Calculated properties

We ran DD-PBE0 on HSE06 geometries on a hafnium–lithium defect pair (Hf_Ga–Li_Ga) in β-Ga₂O₃ in C2/m, monoclinic (charge 0, spin 1/2, on the Ga site with 6 O at a mean 2.00 Å and the Ga site with 6 O at a mean 2.00 Å, about C1 symmetry, nucleus: O with 3 Ga at 1.84 to 1.96 Å, 2.99 Å from the atom with the most spin) and found that its isotropic part of the ¹⁷O hyperfine tensor is -5.82 MHz, its ¹⁷O anisotropic hfi parameter (A∥ − a)/2 is -4.54 MHz, its oxygen-17 quadrupole coupling constant (QCC) is 4.71 MHz and its net unpaired spin inside the atomic Voronoi polyhedron is 0.023 electrons. When a hafnium–nitrogen defect pair (Hf_Zr–N_O) in baddeleyite (ZrO₂) (charge +2, spin 1/2, on the O site with 3 Zr at a mean 2.09 Å, about C1 symmetry, nucleus: O with 1 N at 1.38 Å and 3 Zr at 2.29 to 2.31 Å, 1.38 Å from the atom with the most spin) is calculated with PBEsol on HSE06 geometries, the isotropic part of the ¹⁷O hyperfine tensor is -6.40 MHz, the ¹⁷O anisotropic hfi parameter (A∥ − a)/2 is -24.2 MHz, the oxygen-17 quadrupole coupling constant (QCC) is -10.5 MHz and the net unpaired spin inside the atomic Voronoi polyhedron is 0.142 electrons. When a silicon–vacancy defect pair (Si_Hf–V_Hf) in HfSiO₄ in I4₁/amd, tetragonal (charge -1, spin 1/2, about C1 symmetry, nucleus: O with 1 Si at 1.70 Å and 1 Hf at 2.36 Å, with the most spin) is calculated with DD-PBE0 on HSE06 geometries, the isotropic part of the ¹⁷O hyperfine tensor is -42.2 MHz, the ¹⁷O anisotropic hfi parameter (A∥ − a)/2 is -132 MHz, the oxygen-17 quadrupole coupling constant (QCC) is -14.9 MHz and the net unpaired spin inside the atomic Voronoi polyhedron is 0.893 electrons. When a strontium–lithium defect pair (Sr_Hf–Liᵢ) in monoclinic HfO₂ in P2₁/c, monoclinic (charge 0, spin 1/2, about C1 symmetry, nucleus: O with 1 Li at 2.01 Å, 2 Hf at 2.02 to 2.10 Å, 1 O at 2.11 Å and 1 Sr at 2.46 Å, 2.11 Å from the atom with the most spin) is calculated with PBEsol on HSE06 geometries (remark: this charge is never the stable one), the isotropic part of the ¹⁷O hyperfine tensor is -39.8 MHz, the ¹⁷O anisotropic hfi parameter (A∥ − a)/2 is -63.5 MHz, the oxygen-17 quadrupole coupling constant (QCC) is -5.56 MHz and the net unpaired spin inside the atomic Voronoi polyhedron is 0.399 electrons. When a palladium atom occupying a zinc lattice site in B4 ZnO (charge +1, spin 3/2, about C3v symmetry, nucleus: O with 4 Zn at 1.96 to 1.97 Å, 5.0 Å from the atom with the most spin, mean of 3 alike) is calculated with DD-PBE0 on HSE06 geometries, the isotropic part of the ¹⁷O hyperfine tensor is -0.68 MHz, the ¹⁷O anisotropic hfi parameter (A∥ − a)/2 is -0.45 MHz, the oxygen-17 quadrupole coupling constant (QCC) is -0.19 MHz and the net unpaired spin inside the atomic Voronoi polyhedron is 0.006 electrons. We ran r2SCAN on HSE06 geometries on a titanium–vacancy defect pair (Ti_Mg–V_O) in B1 MgO (charge 0, spin 1, about C4v symmetry, nucleus: O with 6 Mg at 2.09 to 2.12 Å, 3.59 Å from the atom with the most spin, mean of 4 alike) (remark: in a test radical the isotropic part was over 25% off the all-electron value) and found that its isotropic part of the ¹⁷O hyperfine tensor is -3.75 MHz and its ¹⁷O anisotropic hfi parameter (A∥ − a)/2 is -0.85 MHz. We ran PBEsol on HSE06 geometries on an aluminum–tungsten defect pair (Al_Zr–W_Hf) in HfZrO₄ in Pc, monoclinic (polar orthorhombic phase, Hf and Zr in alternate (001) planes, charge -3, spin 1, about C1 symmetry, nucleus: O with 1 Hf at 2.10 Å, 1 W at 2.11 Å and 2 Zr at 2.14 to 2.20 Å, 2.11 Å from the atom with the most spin) and found that its isotropic part of the ¹⁷O hyperfine tensor is 0.46 MHz, its ¹⁷O anisotropic hfi parameter (A∥ − a)/2 is 2.32 MHz, its oxygen-17 quadrupole coupling constant (QCC) is -1.59 MHz and its net unpaired spin inside the atomic Voronoi polyhedron is 0.072 electrons. When an yttrium–hydrogen defect pair (Y_Al–Hᵢ) in alpha-Al₂O₃ in R3̄c, rhombohedral (charge 0, spin 1/2, about C1 symmetry, nucleus: O with 4 Al at 1.85 to 1.98 Å and 1 H at 2.06 Å, 2.06 Å from the atom with the most spin) is calculated with PBEsol on HSE06 geometries (remark: this charge is never the stable one), the isotropic part of the ¹⁷O hyperfine tensor is -36.2 MHz, the ¹⁷O anisotropic hfi parameter (A∥ − a)/2 is -9.08 MHz, the oxygen-17 quadrupole coupling constant (QCC) is 2.06 MHz and the net unpaired spin inside the atomic Voronoi polyhedron is 0.053 electrons. When an oxygen–tellurium defect pair (O_As–Te_As) in zinc-blende GaAs (charge +1, spin 1/2, about C1 symmetry, nucleus: O with 3 Ga at 1.97 to 2.02 Å, part of the defect, 3.04 Å from the atom with the most spin) is calculated with DFT-HSE06 (remark: this charge is never the stable one), the isotropic part of the ¹⁷O hyperfine tensor is -147 MHz, the ¹⁷O anisotropic hfi parameter (A∥ − a)/2 is -5.80 MHz, the oxygen-17 quadrupole coupling constant (QCC) is 7.09 MHz, the EFG asymmetry parameter η is 0.07, the net unpaired spin inside the atomic Voronoi polyhedron is 0.085 electrons and the s-orbital spin population in the atom's PAW sphere is 0.016 electrons. When an aluminum–nitrogen defect pair (Al_Y–N_O) in cubic Y₂O₃ (charge 0, spin 1/2, on the Y site with 6 O at a mean 2.28 Å, about C1 symmetry, nucleus: O with 3 Y at 2.17 to 2.20 Å, 2.83 Å from the atom with the most spin) is calculated with r2SCAN on HSE06 geometries (remark: in a test radical the isotropic part was over 25% off the all-electron value), the isotropic part of the ¹⁷O hyperfine tensor is -15.4 MHz and the ¹⁷O anisotropic hfi parameter (A∥ − a)/2 is -8.91 MHz. When an iridium atom occupying a titanium lattice site in rutile (TiO₂) (charge +2, spin 3/2, about D2h symmetry, nucleus: O with 1 Ir at 1.94 Å and 2 Ti at 2.01 to 2.02 Å, 1.94 Å from the atom with the most spin, mean of 2 alike) is calculated with DFT-HSE06, the isotropic part of the ¹⁷O hyperfine tensor is -1.30 MHz, the ¹⁷O anisotropic hfi parameter (A∥ − a)/2 is -3.34 MHz, the oxygen-17 quadrupole coupling constant (QCC) is -5.82 MHz, the EFG asymmetry parameter η is 0.36, the net unpaired spin inside the atomic Voronoi polyhedron is 0.099 electrons and the s-orbital spin population in the atom's PAW sphere is 0.001 electrons. We ran DD-PBE0 on HSE06 geometries on Ag on Ge's site in rutile GeO2 in P42/mnm (charge -1, spin 1, about D2h symmetry, nucleus: O with 2 Ge at 1.82 to 1.84 Å and 1 Ag at 2.06 Å, 2.06 Å from the atom with the most spin, mean of 4 alike) and found that its isotropic part of the ¹⁷O hyperfine tensor is -41.5 MHz, its ¹⁷O anisotropic hfi parameter (A∥ − a)/2 is -15.1 MHz, its oxygen-17 quadrupole coupling constant (QCC) is 8.21 MHz and its net unpaired spin inside the atomic Voronoi polyhedron is 0.169 electrons.